Hf2MnPt9 (P4/mmm) (spins alternating (100) planes) was studied in r²SCAN, where its magnetic moment per atom equals 0.00 μB per atom.

stannite CuInMn2Se4 (+0.5% strain applied along the [110] axis) was studied in LC-ωPBE, where its magnetic moment per atom equals 0.00 μB per atom.

tetragonal Co2P2Ti (I4/mmm, #139) was studied in r²SCAN, where its magnetic moment per atom equals 0.26 μB per atom.

Within BLYP, tetragonal Fe4Ni3Pd2Pt (P4mm, #99) is found to have a magnetic moment per atom of 1.38 μB per atom.

Within MVS, CrNi6As (P4/mmm) (remark: doubtful: the cells may be in different spin or electronic states, so their differences needn't come from the stated change) is found to have a magnetic moment per atom of 0.79 μB per atom.

Within r²SCAN, inverse trirutile Cr2O6Te (in the ferromagnetic phase) is found to have a magnetic moment per atom of 0.67 μB per atom.

Within GGA-PBEsol, MnCoSi (Cm) (remark: not the ground state; doubtful) is found to have a magnetic moment per atom of 0.00 μB per atom.

Within HSE, tetragonal BaO6PbV2 (P4/mmm, #123) is found to have a magnetic moment per atom of 0.20 μB per atom.

tetragonal Fe5GaIn2 (P4/mmm, #123) (P = 5 GPa) was studied in r²SCAN, where its magnetic moment per atom equals 1.59 μB per atom.

Within v2-sregTM, tetragonal CoGeNi2 (P4/mmm, #123) is found to have a magnetic moment per atom of 0.29 μB per atom.

Within revTPSS, tetragonal CrNi2Rh (P4/mmm, #123) is found to have a magnetic moment per atom of 0.35 μB per atom.

tetragonal Al8Fe6IrPd (I4/mmm, #139) was studied in TPSS, where its magnetic moment per atom equals 0.20 μB per atom.